r2SCAN on r2SCAN+rVV10 geometries run on clean m-HfO2(-111), C atom (in C2H6N; bonded to 3 H and N; one of 4 alike) of the adsorbed product of the step Hf(NMe2)3* → Hf(NMe2)2* + NMe2* (earlier: Hf(NMe2)4 dissociates at its bond to NMe2), adsorbate coverage of 0.76 per nm² (remark: the product may have lower forms) finished: Bader charge of C (ground state) = 0.35 e, Bader charge of C (with the core hole, counting its charge) = -0.78 e, adsorbate's gain of Bader electrons with the core hole (which overstates the charge transfer) = 0.17, range of the initial-state C 1s shifts over the like atoms (highest less lowest) = 0.78 eV